Q: What does LDA give for Sn2SrTe3 (100) [Immm] (9.1 Å thick film)?
A: The ionization energy is 4.42 eV.

Task: estimate the HISS result for GeS2 (010) [Fdd2] (9.4 Å thick film).
Answer: electron affinity 4.30 eV

Task: estimate the r²SCAN result for C54 Ge2Ti.
Answer: energy of formation -0.40 eV/atom

Task: estimate the LDA result for a Hf atom occupying a Sc lattice site in Pt2ScY [Fm-3m] (1 out of 8).
Answer: density of states within about 0.4 eV of the Fermi level 0.645 states/eV per atom

Task: estimate the PBEsol result for CCr3N [Cmcm].
Answer: elastic Debye temperature 737.1 K

Task: estimate the r²SCAN result for AsMg2PPt5 [P4mm].
Answer: density of states within about 0.4 eV of the Fermi level 0.282 states/eV per atom

Task: estimate the HSE12s result for the (001) surface of IrSiTe [P21/c] (14.5 Å film).
Answer: work function 4.64 eV

Task: estimate the PBEsol result for Ag2Cl6MnPb [R-3].
Answer: energy of formation -0.83 eV/atom

Q: What does rVV10 give for a 2D sheet of HfTe8TiZr2 [P2/m] (2L)?
A: The calculated band gap is 0.00 eV.

Task: estimate the r2SCAN-L result for Ti6AlSnC2 [Fm-3m].
Answer: volume 14.8 Å³/atom

Q: What does PBEsol give for Cr3Pd2 [I4/mmm] (remark: without LO-TO splitting)?
A: The top optical phonon is 325 cm-1.

Q: What does r2SCAN+rVV10 give for a Mn atom occupying a Cu lattice site in stannite Cu2FeS4Sn (1 out of 8) (remark: not the ground state; doubtful: it includes the strain energy of another functional's geometry)?
A: The substitution energy is -0.40 eV.